vdW-DF2 run on VZnPt7 in Imm2 finished: theoretical band gap = 0.00 eV